Computed values

Within r²SCAN+rVV10, the (100) surface of AlSbO4 (aluminium antimonate) (space group I4_1md) is found to have a surface energy of 1.62 J/m^2.

Within band-to-band tunnelling in the simulated diode, from HSE06-matched PBE bands, a 1.7-µm-thick GaP layer doped at 1 × 10¹⁵ cm⁻³ (remark: an upper limit) is found to have a log10 tunneling leakage at breakdown of -20 A/cm².

Si: silicon with 3 Si and 1 H added, in charge state +1, structure bf7855 was studied in our DFT code (PBEsol), where its E_rel (start = 0) equals 0.51 eV.

Within r2SCAN, CLaN3Th3(100) (space group Pm-3m) is found to have a surface energy of 0.96 J/m^2.

ThCu2Sn (space group P63/mmc) was studied in r2SCAN, where its magnetic moment equals 0.00 μ_B/atom.

Within r2SCAN, NiPrSb (space group P6_3/mmc) (remark: 4f levels left out) is found to have a calculated electronic band gap of 0.00 eV.

Within PBE, BInLa3 (space group Pm-3m) is found to have an average volume per atom of 30.4 Å^3/atom.

Within r²SCAN+D4, WTe2 (tungsten(IV) telluride) (space group Pnma) is found to have an average volume per atom of 26.6 Å^3/atom.

The (001) surface of BaBe2N2 (space group I4/mcm) (another cut) was studied in r²SCAN+rVV10 (remark: may be polar), where its surface energy equals 1.83 J/m^2.

the (111) facet of Rh (85 °C, 100 Pa) was studied in RPBE, where its minimum site-exchange energy with the second layer equals 0.00 eV, its ΔE‡(O + H) equals 1.20 eV and its energy barrier for the OH + H reaction equals 0.82 eV.

Al2O3: the α-Al2O3(0001) surface with 2 F and 2 H added, structure cd1e98 was studied in our DFT code (PBEsol), where its E_rel (start = 0) equals -0.34 eV.

Within r²SCAN+U, scaled to measurement, ClI5Mg3 (space group P31m) (ion: Mn2+) is found to have a Mn²⁺ emission energy (r2SCAN+U) of 1.89 eV.

Within HSE (33% exact exchange) defect energies in mass action, GaSb with 10^19 zinc dopant atoms per cubic centimetre, synthesized at 450 °C with the anion share set to 0.5 is found to have a log10 of the free hole concentration p in cm⁻³ of 19.00 and a solute supersaturation Δμ of -0.508 eV.

Within HSE (32% exact exchange) defect energies with charge neutrality, 10^19.3 cm⁻³ Si in AlGaN with 33% Al, grown at 1200 °C and Δμ(N) = −1 eV (remark: the most electrons that any dose of the donor gives) is found to have a log10 of the doping limit in cm⁻³ of 19.68.

Within r²SCAN+rVV10, pyrite-type PtP2 (space group Pa-3) is found to have a formation enthalpy of -0.80 eV/atom.

TlCu4Ga3Cl16 (space group Cc) was studied in r2SCAN, where its magnetic moment equals 0.00 μ_B/atom.

Within r2SCAN, NaCaHoH6 (space group P-6) is found to have a formation enthalpy of -0.63 eV/atom.

Within PBE, AcSe (space group Fm-3m) is found to have an average volume per atom of 31.5 Å^3/atom.

Within PBE, the (100) surface of NiPtBe2 (space group Fm-3m) (no spin) is found to have a workfunction of 4.47 eV.

Within r²SCAN+rVV10, Pt3S4Y (space group Pm-3n) is found to have a formation enthalpy of -1.00 eV/atom.

Within the study of a defect (r²SCAN+rVV10, against HSE06's band edges, with one trapped carrier's self-interaction removed), a H_i center in Ba5O11Te2 (space group Immm) is found to have a ΔHf of the defect at EF = E_VBM + Eg/2 in its most favorable growth limit of 0.28 eV.

Within HSE06, orthorhombic caesium calcium iodide is found to have a calculated Eg^dir of 5.15 eV.

cubic perovskite CsCaCl3 (space group Pm-3m) was studied in HSE06, where its calculated electronic band gap equals 6.76 eV.

Within r2SCAN, F2SSr2 (space group P-3m1) is found to have a formation enthalpy of -3.50 eV/atom.

SrCa2V2O8 (space group R-3) was studied in HSE06, where its calculated Eg^dir equals 5.39 eV.

Within r2SCAN, F7TlY2 (space group Pmmn) is found to have a formation enthalpy of -3.95 eV/atom.

Within HSE (25% exact exchange in Si, 33% in Ge) defect energies with mass action, 720 °C-grown Ge with 10^20.11/cm³ Ga doping (remark: in holes, at the solubility limit) is found to have a log10 of the doping limit in cm⁻³ of 20.57.

Within r2SCAN, O3Rb2Sn2 (space group I2_13) is found to have a formation enthalpy of -1.57 eV/atom.

A neutral V_O center in rutile-type chromium(IV) oxide was studied in r²SCAN+U, where its total magnetic moment change ΔM upon vacancy formation equals 2 μ_B.

F4ScTl (space group C2/c) was studied in r²SCAN+rVV10, where its formation enthalpy equals -3.53 eV/atom.

Within r2SCAN, InMgPt (space group Pnma) is found to have a formation enthalpy of -0.66 eV/atom.

Within VASP (PBE), doped Al3GaSb4 (2e16 cm⁻³, 0.65 µm thick) is found to have a reverse breakdown voltage of 15.5 V, a log10 tunneling leakage at breakdown of -5.88 A/cm², an electron threshold energy for impact ionization of 2.31 eV and a drift velocity of electrons at the breakdown electric field of 0.549 10⁷ cm/s.